Simulation summary

Crystal  Symmetry  Case  Functional  Remark  Result
Ru3 Sc1 Ti2  P4/mmm, No. 123  Ti(Ru)× (next to 6 Ru, 4 Sc and 4 Ti), 54 atoms per supercell  DFT (r2SCAN)  -  density of states within about 0.4 eV of the Fermi level 0.440 states/eV per atom
(101̄1)-oriented Co2 Y3 surface  P3̄m1, No. 164  9.8 Å thick layer  DFT (PBEsol)  -  work function 3.00 eV
Nb1 S2  Cm, No. 8  -  vdW-DF2  -  volume 21.7 Å³ per atom
Ge3 Ru1 Sr1  I4mm, No. 107  -  DFT (PBEsol)  -  density of states within about 0.4 eV of the Fermi level 0.543 states/eV per atom
Cu1 Mg7 Si4  P1̄, No. 2  dopants close together  DFT (PBEsol)  -  density of states within about 0.4 eV of the Fermi level 0.277 states/eV per atom; interaction energy of the pair (negative for attraction) -0.129 eV
AgAl3  P4/nmm  (101) surface, 11.3 Å film  DFT (r2SCAN)  doubtful  density of states within about 0.2 eV of the Fermi level 0.355 states/eV per atom
C1 Mn2 Sc2 Si2  I4/mmm, No. 139  -  r2SCAN+rVV10  -  density of states within about 0.4 eV of the Fermi level 0.658 states/eV per atom; spin polarisation near the Fermi level 3.90 %; largest spin moment on one atom 1.009 μB
Cd7SSe2Te4  Cm  Hg substituting for Cd (site 4 of 7), 1 in 14  hybrid DFT (HSE06)  doubtful: it includes the strain energy of another functional's geometry  substitution energy 0.90 eV
ordered Sc₄.₅Al₁.₅N  P3̄m1, No. 164  Va(Sc)× (14-fold site), 28-atom cell, μ_i = μ_i(pure element)  PET-OMat-S (machine-learned potential)  -  formation energy 2.58 eV
As1 O8 P1 Sc2  Cmmm, No. 65  -  hybrid DFT (HSE06)  -  volume 10.0 Å³ per atom
(110)-oriented Al4 Ni3 Ru1 surface  P4/mmm, No. 123  10.4 Å thick layer  DFT (PBEsol)  -  computed band gap 0.00 eV
Al1 Fe5  P4/mmm, No. 123  Zn(Al), substituted fraction x = 1/4  PBEsol+DMFT  -  largest lasting moment of a d shell in the paramagnet 1.923 μB; largest instantaneous moment of a d shell 2.392 μB
(112̄0)-oriented As1 I1 Sr2 surface  R3̄m, No. 166  13.7 Å thick layer  EV93  -  electron affinity 2.03 eV
(100)-oriented Pd1 Si3 Sr1 surface  I4mm, No. 107  8.5 Å thick layer  r2SCAN+SOC  doubtful: it includes the strain energy of another functional's geometry  surface energy 0.87 J/m²
Cr3Al4  I4/mmm  -  optB86b-vdW  -  density of states within about 0.2 eV of the Fermi level 0.477 states/eV per atom; spin polarisation near the Fermi level -16.43 %; largest spin moment on one atom 1.876 μB
In3 Ti1  I4/mmm, No. 139  Va(Ti)×, 36-atom supercell, Ti-rich conditions  DFT (PBEsol)  -  formation energy 0.94 eV
Mo1 Nb2 Ta2 W7  P3m1, No. 156  Hf(Nb) (14-fold site), substituted fraction x = 1/6  DFT (r2SCAN)  -  substitution energy 0.51 eV
Sc6P2Te3S  P-1  -  DFT (r2SCAN)  -  density of states within about 0.4 eV of the Fermi level 0.450 states/eV per atom
full-Heusler MnCo₂Al  -  Pb(Mn), substituted fraction x = 1/8  DFT (r2SCAN)  -  substitution energy 2.88 eV
(010)-oriented S3 Sc2 surface  Fddd, No. 70  5.1 Å thick layer  hybrid DFT (HSE06)  -  electron affinity 3.61 eV
Al2 As2 Ca1  R3̄m, No. 166  -  DFT (r2SCAN)  -  lattice constant a 3.977 Å; lattice constant c 25.49 Å
S2 Sb3 Se1  P1, No. 1  -  PET-MAD-S 1.6 (machine-learned potential)  doubtful: it includes the strain energy of another functional's geometry  energy of mixing from SbSe and SbS in the Imm2 structure 2.497 meV/atom
O16 Ti7 W1  P1, No. 1  -  hybrid DFT (HSE06)  -  computed band gap 0.73 eV
(110)-oriented In1 Ru1 Sc1 Zr1 surface  P4mm, No. 99  11.4 Å thick layer  r2SCAN+SOC  doubtful: it includes the strain energy of another functional's geometry  surface energy 1.59 J/m²